Simulation summary

Compound; Space group; Theory; K_0 [GPa]
PdAg10Sb; C2/m; DFT (PBEsol); 116
Sc2ZrNbN4; P4/mmm; r2SCAN meta-GGA; 255
cesium stannate; Cmcm; r2SCAN meta-GGA; 47
Nd2ZnTiO6; P21/c; r2SCAN meta-GGA; 175